DFT results

Cu2Al3 intermetallic (space group P-3m1), O at a vacancy of Cu near Cu on Al's site, replacing one 1a Al atom by r2SCAN => displacement of the O atom from the nearest ideal Cu lattice site 1.30 Å